First-principles data

Formula; Space group; Case; Functional; Remark; Result
the aqueous oxidation of the Si-H bond of Si(SiH3)3-H (a cluster model of silicon) by HO2⁻; -; 1 further explicit water, etchant at 1 mol/L, multistep oxidation; ωB97M-V/C-PCM//B3LYP-D4; "this method missed its lab check; probably too high, as this functional overestimates saddles with a long O-O bond; with so few waters the separated reactants lie too high, so the etchant seems too reactive"; G(TS2) − G(separated reactants) at 25 °C (TS2: H–O formation, Si–H and O–O cleavage) 69.4 kJ mol⁻¹
bare Ni(111); -; ordered monolayer of the phosphonic acid C12H24F3O3P (R-PO(OH)2 → RPO3H* + ½ H2, R = 12,12,12-trifluorododecyl), 4.81 molecules per nm², 1 per cell; BEEF-vdW on rev-vdW-DF2 geometries; "not checked against measurements; uncertain by about 0.2 μB"; adsorption-induced change in the spin magnetic moment of the ferromagnetic slab 0.2 μB per molecule
the product complex of the gas-phase protolysis Hf(N(CH3)2)4 + CH3OH → Hf(N(CH3)2)3(CH3O) + HN(CH3)2; -; singlet; ωB97X-D3(BJ); -; "d(Hf–N) for the bond broken by the reaction 2.49 Å; MBO of the Hf–N bond that breaks in the reaction 0.28; d(H–O) for the bond broken by the reaction 2.79 Å; MBO of the H–O bond that breaks in the reaction 0.00; Hf-O internuclear distance for the bond formed in going from reactants to products 1.99 Å; Mayer bond order for the hafnium–oxygen bond established in the course of the reaction 0.96"
W(110), with half a layer of O in threefold hollows (2×1); -; "O atom (in ClMoO2; bonded to Mo, and to W of the surface) of reacted MoO2Cl2 (split into ClMoO2 (on W) and Cl (on W)), coverage 0.88 per nm²"; PBEsol ΔSCF on r2SCAN+rVV10 geometries; "its lab check passed, but had no case like this; other products may be lower"; E_B(O 1s) (E_F = 0, calibrated to one experimental line) 530.62 eV
MgO; Fm-3m; interstitial C, charge +4, no free-carrier scattering, 1e20 defects/cm³; PBEsol (partly with r2SCAN force constants) + T-matrix and Boltzmann transport; "the same calculation in r2SCAN missed its lab check on dopants that give free carriers; the defect's scattering is probably a little low"; "drop in κ_lat at T = 300 K 41 %; excess thermal resistivity at 300 K 13 m K/kW"
trigonal tungsten semicarbide; P-31m, trigonal; palladium-on-tungsten substitution, Δμ_i ≤ 0 and vacancy E_f ≥ 0 as the only bounds on the rich limits, no limits from other compounds; PBEsol on r2SCAN geometries; not checked against measurements; "Pd impurity formation energy in the W-rich limit, referenced to bulk Pd 1.17 eV; Pd impurity formation energy in the C-rich limit, referenced to bulk Pd 1.07 eV"
the reaction TiF4* → TiF3* + F* on Si/Ti-terminated Ti5Si3(0001); -; -; harmonic transition-state theory on r2SCAN+rVV10//rev-vdW-DF2; "the same calculation in rev-vdW-DF2 missed its lab check on barriers; the saddle has no imaginary mode on a rigid slab; run without spin, with rev-vdW-DF2's change with spin added; the program warned about an electronic state"; log10 of the reactive sticking probability at 300 °C 0.0
β-gallia; -; lithium-on-gallium substitution complexed with a sulfur-on-oxygen substitution, most stable geometry for each charge state; DD-r2SCAN; "its two charges lie on unlike sites or axes; not checked against measurements"; "charge-state transition level (2+/0) referenced to the VBM 3.09 eV; pressure coefficient of the energy separation from the VBM up to the (+2/0) level -15 meV/GPa; pressure derivative of the (+2/0) level depth below the conduction-band minimum 60 meV/GPa"
the reaction SiH2I2* → SiH2I* + I* on Si-terminated NiSi2(111) precovered with 15.6 Ni per nm²; -; 1.15 nm² cell; harmonic transition-state theory on r2SCAN+rVV10//rev-vdW-DF2; the same calculation in rev-vdW-DF2 missed its lab check on clean surfaces' barriers; "log₁₀(k_−1/s⁻¹), reverse step, per site with θ = 1 for each reacting adsorbate, T = 300 °C 5.7; log10 of the reactive sticking probability at 300 °C 0.0"
amorphous In-Ga-Zn oxide (In:Ga:Zn = 3:2:1); -; "O atom (bonded to 1 In, 1 Ga and 1 Zn; 3.05 Å from the defect) at an O vacancy holding two H (charge +2; as one H on metal and a hydroxyl; the missing O was bonded to 2 In, 1 Ga and 1 Zn; nearest metals Zn at 1.8 Å, Ga at 1.9 Å, In at 2.8 Å, In at 2.8 Å and In at 3.2 Å)"; r2SCAN meta-GGA; "such values missed their lab check; a learned potential made the glass"; "¹⁷O NMR quadrupolar coupling parameter C_Q 5.76 MHz; EFG asymmetry parameter η 0.56"
wurtzite Zn0.67Mg0.33O with Se on 4.17% of the anion sites; -; stress-free, one quasi-random Zn32Mg16O46Se2 cell, single domain; GGA-PBEsol; not checked against measurements; "piezoelectric stress coefficient e33 1.42 C/m²; piezoelectric stress coefficient e31 -0.61 C/m²; piezoelectric stress coefficient e15 -0.45 C/m²; e31,f -1.38 C/m²"
gaseous Ru(PF3)3; -; name: tris(trifluorophosphine)ruthenium; binary-encounter-Bethe (BEB) theory on G0W0 levels//ωB97X-D3(BJ); "not checked against measurements; a ground state's spin is unsure"; "peak electron-impact total ionization cross section (TICS) 24.0 Å²; electron energy at the ionization cross section maximum 100 eV"
gallium(III) nitride; -; fluorine-on-nitrogen substitution complexed with a magnesium-on-gallium substitution, most stable geometry for each charge state; DD-r2SCAN; not checked against measurements; "relaxation volume in charge state -1 with the Fermi level at the valence band maximum 7.0 Å^3; V_rel (q = -1, E_F = CBM) 1.0 Å^3; ∂E^f/∂ε_biax, (001) plane, tensile ε > 0, q = -1, E_F = VBM -38 meV/%; rate of change of the formation energy with uniaxial-stress tensile strain along [100], q = -1, Fermi energy at the valence band edge, lowest value over orientations -56 meV/%; formation energy change per unit tensile strain under [100] uniaxial stress, highest value over orientations, q = -1, E_F at the valence band maximum 50 meV/%"
splitting of an acac ligand from adsorbed Ru(acac)3, giving adsorbed Ru(acac)2 and co-adsorbed acac, on the ruthenium (10-15) surface precovered with 1.2 acac per square nanometre; -; 1.69 nm² cell, acac: acetylacetonate; RPBE//rev-vdW-DF2; the barrier may be far too high, as the path may not begin at the reactant's lowest pose; "TS energy vs. gas-phase reactant 1.30 eV; change in transition-state energy from the clean surface, with both energies relative to the gas 1.78 eV"
β-Si3N4 (0001) surface without adsorbates; -; "N atom (bonded to 2 C and Sn; N-C 1.37 to 1.46 Å, N-Sn 2.10 Å) of intact adsorbed Sn(NMe2)4, at a coverage of 0.67/nm²"; r2SCAN ΔSCF on r2SCAN+rVV10 geometries; "its lab check passed, but had no case like this; the surface is metastable, as it has a lower form"; "N 1s binding energy (referenced to the vacuum level of the adsorbate-free surface, calibrated to one measured line) 404.58 eV; E_B(N 1s) − E_B(substrate N 1s) 1.94 eV; ΔBE_initial(N 1s) vs. substrate peak 2.09 eV; N 1s core-level shift from the substrate line (final-state part only) -0.15 eV"
sapphire (aluminium oxide); -; calcium-on-aluminum substitution complexed with a missing aluminum atom, charge -2, atom: Ca with 7 O at 2.12 to 2.89 Å, part of the defect; r2SCAN ΔSCF; such values missed their lab check, which had only other elements; "ΔE_B(Ca 2p) relative to Ca_Al (q = -1) 0.68 eV; initial-state term of ΔE_B(Ca 2p) (reference: Ca on the Al site, defect charge -1) 0.74 eV; final-state contribution to the Ca 2p core-level shift relative to Ca on the Al site in charge state -1 -0.06 eV"
monoclinic hafnium dioxide; P2_1/c, monoclinic; phosphorus-on-oxygen substitution, P relaxed away from the three-coordinate oxygen site, resembling a vacancy–interstitial complex, +1 charge state; GGA-PBEsol; -; "shortest P–O distance among the neighbors of P and of its initial site 1.79 Å; P–O stretching force constant for the nearest O among the neighbors of P and of its initial site 9.6 eV/Å²; distance r(P–Hf) to the 2 nearest Hf atoms adjacent to P or to its site before relaxation 2.47 Å; longitudinal force constant between P and each of the 2 nearest Hf atoms neighboring it or its starting site 9.6 eV/Å²; interatomic distance from P to its 3rd nearest Hf among the neighbours of P and of its original site 2.53 Å; longitudinal spring constant between phosphorus and its 3rd nearest hafnium atom among the neighbors of its relaxed and initial positions 6.9 eV/Å²"
interstitial O near the interface of SiO2 on the polar faces of Al0.25Ga0.75N; -; 2.4 Å into the Al0.25Ga0.75N from interface 2, the N face, (000-1), of Al0.25Ga0.75N against SiO2, bonded to 2 Al + 2 Ga at charge +2, bonded to 2 Al + 1 Ga at charge -2; r2SCAN meta-GGA; "one site in one model; a metastable level in HSE06; includes a wider rearrangement of the stack; not converged with the cell's size; an unsure charge correction; the same calculation in HSE06 missed its lab check"; (-1/-2) charge transition level above the VBM of Al0.25Ga0.75N 1.47 eV
monoclinic BiSbTe3; P2/m, monoclinic; molybdenum-on-bismuth substitution, atomically ordered alloy, growth limit most favourable to defect formation, molybdenum and bismuth chemical potentials of -0.48 and -0.34 eV, respectively, measured from the elements; r2SCAN+rVV10 with HSE06 band edges; "an unsure finite-size correction; the defect may not keep this charge in a larger cell; not checked against measurements"; "E_f(q = +2, E_F = E_VBM) 1.23 eV; E_f(q = +1, E_F = E_VBM) 1.14 eV"
bixbyite In2O3; Ia-3; Hf on In's site next to Mg on In's site, in its lowest form at each charge; HSE06 hybrid DFT; "the supercell may bias an open shell's anisotropy; not checked against measurements"; "CTL (+1/0) referenced to the valence band edge, cell volume changed hydrostatically by -1.5% 0.379 eV; CTL (+1/0) referenced to the valence band edge, cell volume changed hydrostatically by +1.5% 0.421 eV; (+1/0) transition level above the valence band maximum under -2% biaxial (001) in-plane strain, for the lowest-energy orientation 0.438 eV; (+1/0) transition level above the valence band maximum under +2% biaxial (001) in-plane strain, for the lowest-energy orientation 0.447 eV; Fermi level above E_V at which the stable charge state changes between +1 and 0, for the lowest-energy defect orientation at -1% strain under uniaxial stress along [110] 0.409 eV; Fermi level above E_V at which the stable charge state changes between +1 and 0, for the lowest-energy defect orientation at +1% strain under uniaxial stress along [110] 0.412 eV"
4H-silicon carbide; -; yttrium-on-silicon substitution, 4H structure, k site of the Si sublattice, charge-neutral defect, 1 unpaired spin; HSE06 (partly with r2SCAN force constants) + T-matrix; "not checked against measurements; leaves out scattering by the defect's spin or reorientation; rough, as its electronic state depends on the k-points"; lowest phonon resonance frequency (sharp or broad resonance) in the scattering phase shifts 3.1 THz
B-O bond-breaking reaction in wet etching of borosilicate glass (modeled as a B(OH)2-OSi(OH)3 cluster) by aqueous H3PO4; -; associative attack at 1 molar etchant, with 6 more water molecules included explicitly; LC-ωPBE-D3(BJ)/SMD//B3LYP-D4; this method missed its lab check; "Gibbs free energy barrier at 25 °C (largest rise from the reactants or any preceding minimum) 58.7 kJ mol⁻¹; common logarithm of the transition-state theory (TST) rate per bond per second in 1 molar etchant at 25 °C 2.5"
H2 adsorbed at 13.9 N nm⁻² precoverage on the Al-terminated γ-TiAl(110) surface; -; lateral cell area: 1.37 nm²; rev-vdW-DF2; "the surface itself rearranges; the layer rearranges into a lower form than its reference; an adsorbed state may be short-lived; the layer has a lower arrangement that the search missed; may include a further rebuilding of the surface"; "adsorbate-induced work function change -0.07 eV; highest harmonic vibrational frequency of the adsorbate 3779 cm⁻¹"
reaction Al(acac)(CH3)2* → Al(acac)(CH3)* + CH3* on Al/Cu-terminated η2-CuAl(001) (axes b < c < a); -; acac: acetylacetonate; r2SCAN+rVV10//rev-vdW-DF2; the same calculation in rev-vdW-DF2 missed its lab check; "E_a from the adsorbed reactant 0.37 eV; TS energy vs. gas-phase reactant -2.02 eV"
clean InAs(110); -; "reaction H2O(g) → OH* + H* (dissociative adsorption; OH goes to the In atom and H to the As atom) at two bonded surface atoms (bare In and bare As), 1.57 nm² cell"; ωB97M-V//r2SCAN+rVV10; r2SCAN+rVV10 missed its lab check on barriers; "activation barrier from the adsorbed state 1.75 eV; ΔE_TS with reactants at infinite separation as reference 0.91 eV; reverse reaction barrier 0.67 eV"
hexagonal La2O3; P-3m1; Co on La's site, net spin 4 μB at charge 0 and 3 μB at charge -1; HISS; -; "offset ΔQ of the potential energy curve minima for charge states 0 and -1 2.34 amu^½ Å; largest atom displacement on changing charge state, 0/-1 0.16 Å"
InGaZnO4 with an amorphous structure; -; reaction Ga-O + H2O → Ga-OH + H-O of one molecule with one Ga-O bond, single typical site, bond length 1.84 Å, target Ga coordination: 4 O, leaving O coordination: 2 Ga and 1 Zn, angles to the bond at O: 115°, 122°; rev-vdW-DF2 on r2SCAN+rVV10 geometries; "barely checked against measurements; a learned potential made the glass; other bonds change too; probably about 0.2 eV too low, to judge by coupled cluster on molecules; the search is unsure in glasses with a metal; includes the molecule's move from another atom, where it may react more easily; the attacked bond doesn't fully break; a higher saddle may lie on the way"; activation energy E_a from the lowest-energy pre-reaction state at the bond 1.14 eV
IrSi; Pnma; free-standing 1.66 nm thick (101) film, 24 atomic layers, both faces Ir-terminated and cut 0.21 Å above the next Si layer, 300 K, current along [10-1]; RPBE on rescaled r2SCAN geometries; "not checked against measurements; functionals differ widely on its moments"; "ballistic conductance per unit width G/W 5.04 G₀/nm; conductance per unit cross-section in the ballistic limit 0.233 ×10¹⁵ S/m²; ballistic conductance per area normalized to the bulk value 0.872; CRTA conductivity divided by the bulk value at identical τ 0.719"
Al(C2H5)F2(ads) on NiAl(100) with Al termination; -; -; rev-vdW-DF2; -; "d_min(Al_ads-Al_surf) 2.83 Å; shortest interfacial F–Al bond, adsorbate F to surface Al 1.83 Å; r(Al–C) within the adsorbate 1.96 Å; d_C–C of the adsorbed species 1.54 Å; r(Al–F) within the adsorbate 1.89 Å"
pristine (111) facet of Rh; -; ordered monolayer of the phosphonic acid C11H23O3P (R-PO(OH)2 → RPO3H* + ½ H2, R = undec-10-enyl), grafting density 4.02 molecules/nm², 1 per simulation cell; rev-vdW-DF2; "this kind of calculation missed its lab check; such changes were mostly too negative"; Φ_coated − Φ_uncoated -1.47 eV
low quartz (silicon dioxide); -; magnesium-on-silicon substitution complexed with a tin-on-silicon substitution, charge -1, spin 1/2, about C1 symmetry, nucleus: Si with 4 O at 1.60 to 1.62 Å, 4.62 Å from the atom with the most spin; PBEsol on HSE06 geometries; HSE06, which gave the structure, may spread the hole too far; N↑ − N↓ in the atom's Voronoi cell 0.000 electrons
CuAl2; I4/mcm; free-standing 1.1 nm thick (100) film, 11 atomic layers, both faces Al-terminated and cut 1.09 Å above the next Al layer, with 3.5 O atoms/nm² adsorbed in an ordered layer on the top face; r2SCAN meta-GGA; "not checked against measurements; partly reconstructed from the ideal cut"; oxygen adsorption energy ΔE_ads per adatom (referenced to ½ O2, negative if favorable, without zero-point correction) -4.38 eV